DFT results

1. C2H5_ads → C2H4_ads + H_ads on aluminum-terminated Al3Ta(110): r2SCAN+rVV10//rev-vdW-DF2 (remark: the same calculation in rev-vdW-DF2 missed its lab check) barrier height from the adsorbed reactant to the transition state 1.37 eV
2. oxidative attack by H2O2 on the Si–H bond of SiF3-H in water, 3 additional explicit water molecules, 1 M etchant, stepwise oxidation: LC-ωPBE-D3(BJ)/SMD//B3LYP-D4 (remark: this method missed its lab check) Gibbs free energy barrier at 25 °C (largest rise from the reactants or any preceding minimum) 93.4 kJ/mol, log10 k (Eyring, per bond, k in s⁻¹, 25 °C, 1 M etchant) -3.6
3. dissociation step *CHCHCHCC → *CHCHCH + *C2 on the (111) facet of NiSi terminated by both Ni and Si: harmonic transition-state theory on optB88-vdW//rev-vdW-DF2 (remark: the same calculation in rev-vdW-DF2 missed its lab check on barriers) decadic logarithm of the forward rate coefficient in s⁻¹ at 200 °C -3.2, decadic logarithm of the forward rate coefficient in s⁻¹ at 300 °C -0.4, decadic logarithm of the forward rate coefficient in s⁻¹ at 400 °C 1.6, log10 of the reverse reaction rate per site in s⁻¹ at unit coverages and 300 °C -0.7
4. the gas-phase ion-pair formation e⁻ + GeF4(PMe3) → GeF3(PMe3)⁺ (as loosely held pieces) + F⁻ + e⁻: PBE0-D3(BJ)//ωB97X-D3(BJ) (remark: not checked against measurements) thermochemical threshold Eth(0 K) 7.16 eV
5. isolated slab with 8 metal-atom layers built from bulk P21/c HfO2 in the (-101) orientation, after adsorption of 5 H2O per 35 Å² on each of the two surfaces: r2SCAN+rVV10 (remark: not checked against measurements; some molecules are loosely bound and turn easily; sensitive to the arrangement of H) interlayer relaxation between cation layers 1 and 2 relative to the bulk (numbered from the surface with the higher vacuum level) -4.0 %, interlayer relaxation between cation layers 2 and 3 relative to the bulk (numbered from the surface with the higher vacuum level) 1.2 %, interlayer relaxation between cation layers 3 and 4 relative to the bulk (numbered from the surface with the higher vacuum level) 0.1 %, interlayer relaxation between cation layers 4 and 5 relative to the bulk (numbered from the surface with the higher vacuum level) -0.3 %, interlayer relaxation between cation layers 5 and 6 relative to the bulk (numbered from the surface with the higher vacuum level) 0.2 %, interlayer relaxation between cation layers 6 and 7 relative to the bulk (numbered from the surface with the higher vacuum level) 2.5 %
6. a single O adatom on bare GaN(10-10): rev-vdW-DF2 (remark: the same calculation in r2SCAN+rVV10 missed its lab check on barriers) hopping diffusion barrier along the second easiest direction 1.388 eV
7. PtPb2 (I4/mcm), r2SCAN structure: r²SCAN specific Sharvin conductance, (001) plane 0.441 ×10¹⁵ S/m², specific Sharvin conductance, (100) plane 0.597 ×10¹⁵ S/m², specific Sharvin conductance, (110) plane 0.598 ×10¹⁵ S/m², specific Sharvin conductance, (101) plane 0.510 ×10¹⁵ S/m², specific Sharvin conductance, (111) plane 0.536 ×10¹⁵ S/m²
8. isolated V⁰–La⁰ atom pair, spin-polarized (unrestricted), lowest state found: scalar-relativistic r2SCAN ⟨S**2⟩ at r = 2.2 Å 2.44
9. (111) facet of MgO, hydroxylated to 13.1 bridging OH per nm², S atom (in C2H5S, which has no bond to the surface; bonded to C) of the adsorbed product of the step OH* + EtSH → SEt* + H2O, adsorbed at a surface density of 1.09 × 10¹⁴ per cm²: r2SCAN on r2SCAN+rVV10 geometries (remark: the product may have lower forms) Bader atomic charge q(S) in the electronic ground state -0.76 e, Bader charge on S in the core-hole state, including the charge of the hole -0.40 e, increase in the adsorbate's Bader electron population with the core hole (an overestimate of the charge transfer) 0.19
10. Ir substituting for W in amorphous W39Si23N38, averaged over sites: RPBE on r2SCAN geometries (remark: not checked against measurements; a learned potential made the glass; sites were chosen for an easy hop of the host's atom) energy gained on bringing a W vacancy from far away to a neighbouring site -0.10 eV, energy barrier for hopping into an adjacent W vacancy 1.26 eV, excess activation energy of vacancy-mediated hopping over W's own (hop barrier difference less vacancy binding) -0.05 eV
11. L21 Cu2HfAl: PBEsol + Boltzmann transport (remark: the same calculation in r2SCAN missed its lab check) carrier mean free path of the electrons at 295 K, as the ρλ product over the electron-phonon resistivity 8.75 nm, electronic mean free path at 295 K, weighted by contribution to the current 8.89 nm
12. gas-phase dissociative ionization e⁻ + TiCl3(NEtMe) → TiCl2(NEtMe)⁺ (rearranged) + Cl + 2 e⁻: B2GP-PLYP-D3(BJ)//ωB97X-D3(BJ) (remark: not checked against measurements) thermochemical threshold Eth(0 K) 11.46 eV
13. clean (0001) facet of Co, reaction [C4H9S]* + HfCl4 → Cl* + [C4H9S]HfCl3 at a full inhibitor layer of butanethiol (bound by BuSH → C4H9S* + ½ H2; 6.1 per nm²), less one molecule per cell,, surface cell area 1.47 nm²: rev-vdW-DF2//r2SCAN+rVV10 (remark: not checked against measurements; the separated products may be too high) reaction energy from the separated reactants to the separated products 1.43 eV
14. tungstenite (tungsten disulphide) (P63/mmc, no. 194), substitutional Zr impurity at the W site: G0W0@r2SCAN + r2SCAN+rVV10 relaxation energies (remark: less sure for a partly filled d or f shell; not converged with the cell's size; not checked against measurements) transition level ε(−1/−2) measured from the VBM 0.81 eV
15. B1 MgO with 4 substitutional Be on the Mg sublattice per 16-formula-unit supercell, one quasi-random cell, (001) film clamped to the lattice of NbN, space group P1, pseudocubic axes a ≤ b, single domain at 0 K and fixed strain: LDA (remark: not checked against measurements; the rock-salt cell is far from its ideal form; r2SCAN+rVV10 missed a lab check of how strain shifts anatase's soft mode; r2SCAN+rVV10 misses the rise in permittivity seen in real (Be,Mg)O films) electric-field-induced polarisation at 1 MV/cm along the softer of the two film-normal directions 0.75 μC cm⁻², dielectric energy storage density under 1 MV/cm perpendicular to the film for the softer field sign 0.38 J/cm³
16. gaseous SnH2(PH3)⁻, doublet, in loosely held pieces, anion of: dihydrido(phosphine)tin: ωB97X-D3(BJ) shortest Sn–H interatomic distance 1.799 angstrom, Sn–P distance 3.959 angstrom
17. w-aluminium nitride, H in an interstitial position adjacent to a N interstitial, charge +1, spin 1/2, about C1 symmetry, nucleus: Al with 4 N at 1.83 to 1.90 Å, 2.66 Å from the atom with the most spin: HSE06 (remark: the isotropic part lacks core polarization) isotropic ²⁷Al HFCC 39.8 MHz, ²⁷Al dipolar hyperfine coupling b (A∥ = a_iso + 2b) 5.75 MHz
18. non-crystalline In–Ga–Zn oxide with [In]:[Ga]:[Zn] = 3:1:2, O atom (bonded to 3 In and 1 Zn at 2.13 to 2.20 Å), quenched sample no. 7, free of defects: HSE06 on r2SCAN geometries (remark: such values missed their lab check; a learned potential made the glass; the sign means little, as η is near 1) C_Q(¹⁷O) 1.43 MHz
19. clean (0001) facet of Ru, reaction Ru(EtCp)2 → C14H17Ru* + H* (by C-H scission; Ru(EtCp)2 = bis(ethylcyclopentadienyl)ruthenium) at a full inhibitor layer of 3-hexyne (bound by hexyne → C6H9* + ½ H2; 3.2 per nm²), at a gas pressure of 10 Pa, in a 1.57 nm² simulation cell: transition-state theory on optB88-vdW//r2SCAN+rVV10 (remark: not checked against measurements; an unconfirmed saddle; with estimated vibrations) Arrhenius activation energy at 250 °C, relative to the adsorbed state 1.81 eV, log k (base 10, k in s⁻¹) for the surface reaction from the adsorbed state at 250 °C -4.6, log10 kr (reverse reaction, kr in s⁻¹) at 250 °C 9.2, log10 of the fraction of impinging molecules that react at 250 °C -15.0
20. gas-phase reaction Hf(NMe2)4 + NH3 → Hf(NH2)(NMe2)3 + HNMe2: r2SCAN-D4//PBE0-D3(BJ) (remark: not checked against measurements) 298 K reaction enthalpy 5.5 kJ/mol
21. an extra Ru atom in amorphous SiBCN with 8% H, charge +4, mean over cells' lowest sites: r²SCAN (remark: this method missed its lab check; the glass is a bond-switching model; the guest binds to a flaw of the glass in some cells; charge or spin leaves the guest in some cells) first-neighbour distance of the Ru atom 2.03 angstrom
22. gas-phase reaction W(OMe)5 → WH(OMe)4 + HCHO: transition-state theory on PBE0-D3(BJ) (remark: not checked against measurements; the saddle lies below the separated products; the functionals disagree widely) base-10 logarithm of the high-pressure limiting rate constant (in s⁻¹) at 200 °C -7.7, base-10 logarithm of the high-pressure limiting rate constant (in s⁻¹) at 300 °C -4.1, base-10 logarithm of the high-pressure limiting rate constant (in s⁻¹) at 400 °C -1.6
23. TiI4 adsorbed on the Al-terminated (110) surface of γ-TiAl: RPBE//rev-vdW-DF2 (remark: the same calculation in rev-vdW-DF2 missed its lab check; may include the slab's own magnetism; an adsorbed state has a lower form, perhaps behind a barrier) surface binding energy of the adsorbate, Eb (negative if bound) -0.17 eV, formation energy referenced to solid Ti and gas-phase HI and H2 -4.54 eV
24. a-InGaZnO4 (low density, 4.75 g/cc), Ga atom (bonded to 4 O at 1.80 to 1.95 Å), quenched sample no. 4, free of defects: HSE06 on r2SCAN geometries (remark: such values missed their lab check; a learned potential made the glass) ⁷¹Ga quadrupole coupling C_Q (eQV_zz/h) -24.2 MHz